a stack of amorphous HfO2 between W(110) electrodes, interface 2
functional: GGA-PBEsol
remark: one small model of the interface; the same calculation in HSE06 failed its lab check on electron barriers
E_F − E_VBM of the oxide: 2.94 eV

amorphous SiO2 sandwiched between Mo(110) electrodes, with extra oxygen at an areal density of 1.8 atoms/nm², interface #2
functional: LAK
remark: one small model of the interface; the same calculation in HSE06 failed its lab check on electron barriers
E_F − E_VBM of the oxide: 3.90 eV

Pt(111)/amorphous HfO2/Pt(111) MIM structure, interface #2
functional: GGA-PBEsol
remark: one small model of the interface; the same calculation in HSE06 failed its lab check on electron barriers
E_F − E_VBM of the oxide: 1.36 eV

O-enriched TaN(001)/a-Al2O3/TaN(001) stack (+4.8 O/nm²), interface #2
functional: HSE06 hybrid DFT
remark: one small model of the interface; this method failed its lab check on electron barriers
E_F − E_VBM of the oxide: 3.34 eV